Simulation summary

According to MACE-MPA-0 (machine-learned potential), Ga3Al2P4As in Cm (remark: without LO-TO splitting) has a highest phonon wavenumber at q = 0 (without LO–TO splitting) of 419 cm-1.
According to PET-OMat-S (machine-learned potential), rhombohedral ordered GaP0.2As0.4Sb0.4 in R3m (remark: without LO-TO splitting) has a highest phonon wavenumber at q = 0 (without LO–TO splitting) of 335 cm-1.
At the PET-OMat-S (machine-learned potential) level, rhombohedral ordered Hf0.5Zr0.5NiSn in R3m (remark: without LO-TO splitting) shows a highest phonon wavenumber at q = 0 (without LO–TO splitting) of 224 cm-1.
At the EAM (force field) level, monoclinic CoCu4 in C2/m (remark: without LO-TO splitting) shows a highest phonon wavenumber at q = 0 (without LO–TO splitting) of 276 cm-1.
According to PBEsol, ZrMoN2 in P-6m2 (remark: without LO-TO splitting) has a highest phonon wavenumber at q = 0 (without LO–TO splitting) of 569 cm-1.
According to SevenNet-l3i5 (machine-learned potential), MnNiTe2 in R-3m (remark: without LO-TO splitting) has a highest phonon wavenumber at q = 0 (without LO–TO splitting) of 209 cm-1.
According to SevenNet-l3i5 (machine-learned potential), orthorhombic ordered Hf0.6Zr0.4C in Immm (remark: without LO-TO splitting) has a highest phonon wavenumber at q = 0 (without LO–TO splitting) of 582 cm-1.
According to MEAM (force field), tetragonal FeCoNi in I4mm (remark: without LO-TO splitting) has a highest phonon wavenumber at q = 0 (without LO–TO splitting) of 279 cm-1.
According to PBEsol, Cd4HgSSe4 in R3m (remark: without LO-TO splitting) has a highest phonon wavenumber at q = 0 (without LO–TO splitting) of 271 cm-1.
At the PET-OMat-S (machine-learned potential) level, tetragonal ordered InP0.5As0.5 in I-42d (remark: without LO-TO splitting) shows a highest phonon wavenumber at q = 0 (without LO–TO splitting) of 300 cm-1.
At the PET-OMat-S (machine-learned potential) level, tetragonal Ti2ZrCN2 in I4mm (remark: without LO-TO splitting) shows a highest phonon wavenumber at q = 0 (without LO–TO splitting) of 643 cm-1.
According to PBEsol, monoclinic Sc2AlN3 in C2/m (remark: without LO-TO splitting) has a highest phonon wavenumber at q = 0 (without LO–TO splitting) of 704 cm-1.
According to MACE-MPA-0 (machine-learned potential), rhombohedral ordered Sc0.5In0.5N in R-3m (remark: without LO-TO splitting) has a highest phonon wavenumber at q = 0 (without LO–TO splitting) of 495 cm-1.
According to PBEsol, monoclinic W2Cr5 in C2/m (remark: without LO-TO splitting) has a highest phonon wavenumber at q = 0 (without LO–TO splitting) of 309 cm-1.
According to SevenNet-0 (machine-learned potential), orthorhombic Sr3Fe2O5 in Immm (remark: without LO-TO splitting) has a highest phonon wavenumber at q = 0 (without LO–TO splitting) of 441 cm-1.
At the PET-MAD-S 1.6 (machine-learned potential) level, ZrWC in P3m1 (remark: without LO-TO splitting) shows a highest phonon wavenumber at q = 0 (without LO–TO splitting) of 613 cm-1.